compound	space group	system	method	total energy per atom referenced to zero strain [meV atom⁻¹]	half-trace of the in-plane stress tensor (compression negative) [GPa]
tetragonal barium titanium oxide	No. 99	+1% biaxial strain in the (001) plane	GGA-PBEsol	2.208	2.869
Si2GeO6	No. 21	+1% biaxial strain in the (100) plane	GGA-PBEsol	1.439	1.650